With r2SCAN-D4//ωB97X-D3(BJ), we obtain for dissociative electron attachment to gas-phase WSF4 yielding WSF3⁻ + F (remark: not checked against measurements) a 0 K thermochemical threshold energy of 3.55 eV.
Calculations on the gas-phase dissociative ionization e⁻ + BMe3(AsH3) → BMe2(AsH3)⁺ + CH3 + 2 e⁻ with r2SCAN-D4//ωB97X-D3(BJ) (remark: not checked against measurements) yield a 0 K thermochemical threshold energy of 9.11 eV.
Calculations on the gas-phase dissociative ionization e⁻ + TaOF2 → TaOF + F⁺ + 2 e⁻ with ωB97M-V//ωB97X-D3(BJ) (remark: not checked against measurements; spin-contaminated) yield a 0 K thermochemical threshold energy of 24.08 eV.
With r2SCAN-D4//ωB97X-D3(BJ), we obtain for the gas-phase ion-pair formation e⁻ + CHCl=CHCl → CHClCH⁺ (rearranged) + Cl⁻ + e⁻ (parent molecule: (Z)-1,2-dichloroethylene) (remark: not checked against measurements) a 0 K thermochemical threshold energy of 8.35 eV.
With CCSD(T)//ωB97X-D3(BJ), we obtain for the gas-phase dissociative ionization e⁻ + HfCp(NH2) → Hf(NH2)⁺ + Cp + 2 e⁻ (remark: not checked against measurements) a 0 K thermochemical threshold energy of 10.61 eV.
With B2GP-PLYP-D3(BJ)//ωB97X-D3(BJ), we obtain for the AsH3⁺ + SnCl2 + 2e⁻ fragmentation channel of gas-phase SnCl2(AsH3) under electron impact (remark: not checked against measurements) a 0 K thermochemical threshold energy of 10.07 eV.
With CCSD(T)//ωB97X-D3(BJ), we obtain for the gas-phase EI fragmentation HCOCl + e⁻ → [ClCO]⁺ + H + 2e⁻ (remark: not checked against measurements) a 0 K thermochemical threshold energy of 12.18 eV.
With PBE0-D3(BJ)//ωB97X-D3(BJ), we obtain for the reaction MgBr2(g) + e⁻ → MgBr(g) + Br⁻(g) (remark: not checked against measurements) a 0 K thermochemical threshold energy of 0.74 eV.